Computed values

Calculations on the gas-phase dissociative ionization e⁻ + Ru(C6H6) → Ru + C6H6⁺ + 2 e⁻ with ωB97M-V//ωB97X-D3(BJ) (remark: not checked against measurements; an atom's spin-orbit lowering may be too small) yield a thermochemical threshold Eth(0 K) of 10.99 eV.
With B2GP-PLYP-D3(BJ)//ωB97X-D3(BJ), we obtain for the gas-phase dissociative ionization e⁻ + Al(iPr)Cl2 → Al(iPr)Cl + Cl⁺ + 2 e⁻ (remark: not checked against measurements) a thermochemical threshold Eth(0 K) of 17.89 eV.
With CCSD(T)//ωB97X-D3(BJ), we obtain for the dissociative attachment process e + TiI4 → I⁻ + TiI3 in the gas phase (remark: not checked against measurements; some of this molecule's thresholds have a large triples correction) a thermochemical threshold Eth(0 K) of -0.32 eV.
Calculations on the gas-phase dissociative electron attachment e⁻ + BMe2F → BMeF + CH3⁻ with B2GP-PLYP-D3(BJ)//ωB97X-D3(BJ) (remark: not checked against measurements) yield a thermochemical threshold Eth(0 K) of 4.48 eV.
With ωB97M-V//ωB97X-D3(BJ), we obtain for the gas-phase ion-pair formation e⁻ + TiMeF2 → TiMeF⁺ + F⁻ + e⁻ (remark: not checked against measurements) a thermochemical threshold Eth(0 K) of 10.26 eV.
Calculations on the gas-phase electron-impact dissociative ionization CdI + e⁻ → Cd⁺ + I + 2e⁻ with PBE0-D3(BJ)//ωB97X-D3(BJ) (remark: not checked against measurements) yield a thermochemical threshold Eth(0 K) of 9.90 eV.
Calculations on the gas-phase dissociative ionization e⁻ + GaMe2(vinyl) → GaMe2 + C2H3⁺ + 2 e⁻ with PBE0-D3(BJ)//ωB97X-D3(BJ) (remark: not checked against measurements) yield a thermochemical threshold Eth(0 K) of 12.19 eV.
Calculations on the gas-phase DI channel e⁻ + CoHCl2 → 2e⁻ + CoCl2⁺ + H with r²SCAN-D4//ωB97X-D3(BJ) (remark: not checked against measurements) yield a thermochemical threshold Eth(0 K) of 11.53 eV.
With r²SCAN-D4//ωB97X-D3(BJ), we obtain for the electron-induced loss of a singly charged hydrogen cation from gas-phase SnH(NH2)3 leaving neutral Sn(NH2)3 and 2 free electrons (remark: not checked against measurements) a thermochemical threshold Eth(0 K) of 16.34 eV.
With ωB97M-V//ωB97X-D3(BJ), we obtain for the gas-phase dissociative ionization e⁻ + MoCpF2 → MoF2⁺ + Cp + 2 e⁻ (remark: not checked against measurements; a ground state's spin is unsure) a thermochemical threshold Eth(0 K) of 12.24 eV.
With ωB97M-V//ωB97X-D3(BJ), we obtain for the gas-phase ion-pair formation e⁻ + InBr3(NCMe) → InBr3⁻ + MeCN⁺ + e⁻ (NCMe: acetonitrile) (remark: not checked against measurements) a thermochemical threshold Eth(0 K) of 10.29 eV.
Calculations on the gas-phase ion-pair formation e⁻ + GaH2(OMe) → GaH2⁺ + OCH3⁻ + e⁻ with ωB97M-V//ωB97X-D3(BJ) (remark: not checked against measurements) yield a thermochemical threshold Eth(0 K) of 9.44 eV.
With PBE0-D3(BJ)//ωB97X-D3(BJ), we obtain for the reaction MoBr2(CO)3(g) + e⁻ → MoBr(CO)3⁻(g) + Br(g) (remark: not checked against measurements; a ground state's spin is unsure) a thermochemical threshold Eth(0 K) of -0.90 eV.
Calculations on the gas-phase dissociative electron attachment e⁻ + disilazane → NSi2H6 + H⁻ with PBE0-D3(BJ)//ωB97X-D3(BJ) (remark: not checked against measurements) yield a thermochemical threshold Eth(0 K) of 3.93 eV.
Calculations on the reaction MoCl5(g) + e⁻ → MoCl4⁻(g) + Cl(g) with CCSD(T)//ωB97X-D3(BJ) (remark: not checked against measurements; a large triples correction) yield a thermochemical threshold Eth(0 K) of -0.98 eV.
Calculations on the gas-phase ion-pair formation e⁻ + AlH(OMe)2 → AlH(OMe)⁺ + OCH3⁻ + e⁻ with PBE0-D3(BJ)//ωB97X-D3(BJ) (remark: not checked against measurements) yield a thermochemical threshold Eth(0 K) of 10.20 eV.
With PBE0-D3(BJ)//ωB97X-D3(BJ), we obtain for the gas-phase dissociative ionization e⁻ + W(CO)5(NCMe) → W(CO)4(NCMe) + CO⁺ + 2 e⁻ (NCMe: acetonitrile) (remark: not checked against measurements) a thermochemical threshold Eth(0 K) of 15.90 eV.
Calculations on the gas-phase dissociative electron attachment e⁻ + SiH3(CH2tBu) → SiH2(CH2tBu) + H⁻ with r²SCAN-D4//ωB97X-D3(BJ) (remark: not checked against measurements) yield a thermochemical threshold Eth(0 K) of 3.03 eV.
With CCSD(T)//ωB97X-D3(BJ), we obtain for the gas-phase ion-pair formation e⁻ + Te(tBu)2 → Te(tBu)⁻ + tBu⁺ + e⁻ (remark: not checked against measurements) a thermochemical threshold Eth(0 K) of 6.96 eV.
Calculations on the gas-phase dissociative ionization e⁻ + Si(OMe)3 → Si(OMe)2⁺ + OCH3 + 2 e⁻ with B2GP-PLYP-D3(BJ)//ωB97X-D3(BJ) (remark: not checked against measurements) yield a thermochemical threshold Eth(0 K) of 11.27 eV.
Calculations on the gas-phase dissociative ionization e⁻ + Si(SiH3)Cl → Si(SiH3) + Cl⁺ + 2 e⁻ with r²SCAN-D4//ωB97X-D3(BJ) (remark: not checked against measurements) yield a thermochemical threshold Eth(0 K) of 17.31 eV.
With B2GP-PLYP-D3(BJ)//ωB97X-D3(BJ), we obtain for the gas-phase dissociative ionization e⁻ + VOF → VO⁺ + F + 2 e⁻ (remark: not checked against measurements) a thermochemical threshold Eth(0 K) of 12.89 eV.
Calculations on the gas-phase dissociative electron attachment e⁻ + HfH(NMe2)3 → Hf(NMe2)3⁻ + H with ωB97M-V//ωB97X-D3(BJ) (remark: not checked against measurements) yield a thermochemical threshold Eth(0 K) of 3.52 eV.
With CCSD(T)//ωB97X-D3(BJ), we obtain for the reaction CrI3(g) + e⁻ → CrI2⁻(g) + I(g) (remark: not checked against measurements; some of this molecule's thresholds have a large triples correction) a thermochemical threshold Eth(0 K) of -1.40 eV.
Calculations on the gas-phase dissociative electron attachment e⁻ + RhCp(C2H4)2 → RhCp(C2H4)⁻ + C2H4 with PBE0-D3(BJ)//ωB97X-D3(BJ) (remark: not checked against measurements) yield a thermochemical threshold Eth(0 K) of 0.73 eV.
With B2GP-PLYP-D3(BJ)//ωB97X-D3(BJ), we obtain for the gas-phase dissociative ionization e⁻ + GaMe2F → GaMe2⁺ + F + 2 e⁻ (remark: not checked against measurements) a thermochemical threshold Eth(0 K) of 11.71 eV.
Calculations on the gas-phase dissociative ionization e⁻ + Hf(MeCp)Me(OMe) → Hf(MeCp)Me + OCH3⁺ (rearranged) + 2 e⁻ with ωB97M-V//ωB97X-D3(BJ) (remark: not checked against measurements; spin-contaminated) yield a thermochemical threshold Eth(0 K) of 12.34 eV.
Calculations on the gas-phase dissociative ionization e⁻ + HfCp(OMe) → HfCp + OCH3⁺ (rearranged) + 2 e⁻ with PBE0-D3(BJ)//ωB97X-D3(BJ) (remark: not checked against measurements) yield a thermochemical threshold Eth(0 K) of 12.47 eV.
Calculations on the dissociative attachment process e + AsOBr2 → Br⁻ + AsOBr in the gas phase with PBE0-D3(BJ)//ωB97X-D3(BJ) (remark: not checked against measurements) yield a thermochemical threshold Eth(0 K) of -2.22 eV.
With r²SCAN-D4//ωB97X-D3(BJ), we obtain for the dissociative attachment process e + PH(CF3) → H⁻ + P(CF3) in the gas phase (remark: not checked against measurements) a thermochemical threshold Eth(0 K) of 2.57 eV.
With PBE0-D3(BJ)//ωB97X-D3(BJ), we obtain for gas-phase formation of the bare Sn⁺ ion via e⁻ + Sn(OAc) → Sn⁺ + OAc + 2e⁻ (remark: not checked against measurements) a thermochemical threshold Eth(0 K) of 11.05 eV.
With CCSD(T)//ωB97X-D3(BJ), we obtain for the gas-phase dissociative ionization e⁻ + Se(NEtMe)(OH) → Se(NEtMe) + OH⁺ + 2 e⁻ (remark: not checked against measurements) a thermochemical threshold Eth(0 K) of 15.56 eV.